Computed values

## P/NiAl(100) adlayer system with atomic P on the Al termination, surface cell area 1.0 nm²
rev-vdW-DF2 results
remark: not checked against measurements; lies above a mixture of thinner and denser layers in rev-vdW-DF2
mean formation energy per adsorbate (7.0 per nm², against PH3(g) and H2(g)): -1.17 eV
mean formation energy per adsorbate (8.0 per nm², against PH3(g) and H2(g)): -1.04 eV

## monoclinic hafnium oxide (space group P2₁/c, monoclinic), V_O–Nb_Hf complex, charge +2, spin 1/2, on the O site with 3 Hf at a mean 2.08 Å, about C1 symmetry, nucleus: Nb with 6 O at 1.92 to 2.24 Å, part of the defect and with the most spin
r2SCAN on HSE06 geometries results
remark: transition-metal guests' couplings missed their lab check; the orbital term is left out, and may be large; in a test radical the isotropic part was over 25% off the all-electron value
axial ⁹³Nb hyperfine coupling b (A∥ = a + 2b): 49.8 MHz

## Si(100)-(2×1), with one H on each dimer atom, etch step (*Si)2(*SiH)SiH + H(g) → (*Si)2SiH2 + *SiH (H• breaking the Si-Si dimer bond; doped with P; P in place of a subsurface Si, two bonds from the site), 1.18 nm² cell
r2SCAN+rVV10 results
remark: a state is metallic, and so sensitive to the k-mesh; the radical is already chemically bound
zero-point correction to the adsorption energy before reaction: 0.06 eV

## amorphous InGaZnO_x (In/Ga/Zn molar ratio 2/1/3), Ga atom (neighbours O at 1.81, 1.83, 1.88 and 1.98 Å; nearest metal In at 2.99 Å; 2.44 Å from the defect) at interstitial H (charge +1; as a hydroxyl; nearest metals Ga at 2.4 Å, Zn at 2.6 Å, Zn at 2.7 Å, In at 2.7 Å and Ga at 3.0 Å)
HSE06 ΔSCF on r2SCAN geometries results
remark: not checked against measurements; a learned potential made the glass; without the cell's charged background, about 0.2 eV higher per unit of positive charge
core-level Ga 2p binding-energy shift (relative to its element's mean in the defect-free film): 0.25 eV

## amorphous Ga-Zn oxide (Ga:Zn = 1:5), Ga atom (with a share of the trapped electrons; neighbours O at 1.88, 1.88 and 1.99 Å; nearest metal Zn at 2.50 Å; 2.54 Å from the defect) at interstitial H (charge -1; as a hydroxyl; nearest metals Zn at 2.3 Å, Zn at 2.4 Å, Zn at 2.5 Å, Ga at 2.5 Å and Zn at 2.7 Å)
HSE06 on r2SCAN geometries results
remark: such values missed their lab check; a learned potential made the glass; metals trap two of the electrons, and in HSE06 such forms are almost never as stable as charge +1; includes a lasting rearrangement of the glass
quadrupole coupling C_Q of ⁷¹Ga: -23.7 MHz
field-gradient asymmetry η: 0.52

## zinc-blende silicon carbide, point defect Cr_C, 1 × 10²⁰ defects per cm³ in the +2 charge state, 2 unpaired spins each, chromium displaced to an interstitial-like position next to its vacated site, excluding scattering by free carriers
PBEsol (partly with r2SCAN force constants) + T-matrix and Boltzmann transport results
remark: the same calculation in r2SCAN missed its lab check on dopants that give free carriers; the defect's scattering is probably a little low; leaves out scattering by the defect's spin or reorientation; from a small supercell, whose images affect the defect strongly; the force constants are rough; sensitive to a small gap between the defect's levels
mean phonon-defect scattering rate from the force-constant change alone (2 THz): 2.4 ns⁻¹
mean phonon-defect scattering rate from the force-constant change alone (3 THz): 40 ns⁻¹
mean phonon-defect scattering rate from the force-constant change alone (4 THz): 250 ns⁻¹
mean phonon-defect scattering rate from the force-constant change alone (6 THz): 250 ns⁻¹
mean phonon-defect scattering rate from the force-constant change alone (8 THz): 220 ns⁻¹
mean phonon-defect scattering rate from the force-constant change alone (12 THz): 220 ns⁻¹

## chlorinated rutile TiO2(110), with 2.6 terminal Cl and 2.6 bridging Cl per nm², intact adsorbed EtOH, surface coverage 0.87 nm⁻²
r2SCAN on r2SCAN+rVV10 geometries results
shift of the vacuum level by the adsorbate (relative to the adsorbate-free surface): -0.62 eV

## gaseous MnCp(CO)(OH2), name: aqua(carbonyl)(cyclopentadienyl)manganese
binary-encounter-Bethe (BEB) theory on Hartree-Fock orbitals with an ωB97M-V threshold results
remark: not checked against measurements; a ground state's spin is unsure
total electron-impact ionization cross section at 8 eV: 0.351 Å²
total electron-impact ionization cross section at 10 eV: 1.20 Å²
total electron-impact ionization cross section at 12 eV: 2.19 Å²
total electron-impact ionization cross section at 15 eV: 3.59 Å²
total electron-impact ionization cross section at 20 eV: 6.96 Å²
total electron-impact ionization cross section at 30 eV: 12.6 Å²

## cobalt (Co) (space group Fm3̄m, cubic), complex of two titanium atoms replacing two cobalt atoms, 108-site supercell, 4.29 Å apart on lattice sites 4.30 Å apart, 2 shared host neighbours, parallel moments
RPBE on rescaled r2SCAN geometries results
remark: the same calculation in r2SCAN missed its lab check on indium's pairs in Cu and Ag
binding energy (positive if they attract): -0.022 eV

## MgO (space group Fm-3m), Hg on Mg's site, net spin 2 μB at charge +2 and 1 μB at charge +1
r2SCAN results
remark: one charge would lose its carrier to a band; such energies were too low in their lab check
vertical emission energy if radiative (electron capture at charge +2): 4.85 eV
vertical photoionization energy (hole release from charge +2): 0.84 eV

## the transition state of the gas-phase ligand exchange Cu(acac)2 + SiH(CH3)3 → CuH(acac) + Si(CH3)3(OC(CH3)(CHC(CH3)(O))), doublet path; acac: acetylacetonate
ωB97X-D3(BJ) results
magnitude of the imaginary frequency: 132 cm-1
Cu-Si distance (additional bond between the two reactants): 2.75 Å
Cu-Si Mayer bond order (additional bond between the two reactants): 0.29
total Hirshfeld charge on the first reactant's atoms: 0.10 e
net spin population on the first reactant's atoms: 0.88

## amorphous InGaZnO_x (In/Ga/Zn molar ratio 1/2/1), O atom (of a hydroxyl; neighbours Ga at 1.84 Å (which has 4 O), Zn at 2.11 Å (5 O); H at 0.989 Å; 0.99 Å from the defect) at an O vacancy holding two H (charge +2; as one H on metal and a hydroxyl; the missing O was bonded to 2 Ga and 1 Zn; nearest metals Ga at 1.7 Å, Zn at 2.1 Å, Ga at 2.9 Å, Ga at 3.1 Å and Zn at 3.3 Å)
r2SCAN ΔSCF results
remark: a learned potential made the glass; includes a lasting rearrangement of the glass; without the cell's charged background, about 0.2 eV higher per unit of positive charge
core-level O 1s binding-energy shift (relative to its element's mean in the defect-free film): 1.14 eV

## regular Si-N bond near the Si₃N₄/Si(001) interface, 0.5 Å into the Si from interface 1, total charge 0, reaction: among the atoms of Si-N + HF, a step that breaks F-H and forms Si-F and N-H
HISS results
remark: one path at one site in one model; not checked against measurements
reaction energy (final less initial state): -0.15 eV

## trisilylamine adsorbed on bare β-Si3N4(0001), coverage 0.67 per nm², intact
r2SCAN+rVV10 results
remark: not checked against measurements; the surface is metastable, as it has a lower form; at best metastable, as a reacted form is lower in r2SCAN+rVV10
adsorption energy (negative if bound): -2.67 eV

## Ni-for-Ta substitution in amorphous Ni₅₀Ta₅₀, averaged over sites
r2SCAN results
remark: not checked against measurements; a learned potential made the glass; only 2 sites gave a value
substitution energy (against bulk Ni and bulk Ta): -0.25 eV

## reaction H2* + Cl* → HCl* + H* on Al-terminated Al3Ta(110) precovered with 8.6 Cl per nm², surface cell area 1.4 nm²
r2SCAN+rVV10//rev-vdW-DF2 results
remark: the same calculation in rev-vdW-DF2 missed its lab check on clean surfaces' barriers; the layer has a lower arrangement that the search missed; the surface itself rearranges; may include a further rebuilding of the surface
energy of the transition state less that on the clean surface, both relative to the gas: 0.89 eV